With HSE, we obtain for Na16In4GeTe12 (space group #197) an ε_inf of 5.83, a minimum optical phonon frequency at q = 0 of 30 cm-1 and a highest Γ-point phonon frequency including LO–TO splitting of 233 cm-1.

With r²SCAN, we obtain for Ca2LaNdO4 (space group #74) (remark: 4f moments left out) a magnetic moment per atom of 0.00 μB per atom.

With GGA-PBEsol, we obtain for Li4PbBi3 (space group #139) a modulus of rigidity (G) of 14 GPa and an elastic modulus of 38 GPa.

Calculations on the (001) surface of RbInSb4 (space group #5) with r²SCAN+rVV10 yield a γ_surf of 0.27 J/m2.